arsenopyrite-type RhP2: theory against experiment

Density. Experiment gives 6.053 g/cm³ (arsenopyrite, 298 K), 6.12 g/cm³ (arsenopyrite, 298 K) and 6.119 g/cm³ (x-ray). Calculations give 6.04 g/cm³ with DFT (r2SCAN), 6.17 g/cm³ with hybrid DFT (HSE06) and 6.08 g/cm³ with r2SCAN+rVV10.

Band gap. Experiment gives 1.0 eV (optical gap, powder, 298 K, approximate, diffuse reflectance). Calculations give 0.44 eV with TASK, 0.82 eV with hybrid DFT (HSE06), 0.88 eV with GW (G₀W₀@r2SCAN), 0.40 eV with rSCAN, 0.45 eV with DFT (PBEsol), 0.52 eV with SCAN+rVV10, 0.47 eV with DFT (LDA), 5.23 eV with LC-ωPBE, 0.48 eV with r2SCAN+rVV10, 0.49 eV with optB88-vdW, 0.38 eV with PBEsol+DMFT, 0.44 eV with WC, 0.45 eV with DFT (r2SCAN) and 0.96 eV with evGW0@r2SCAN.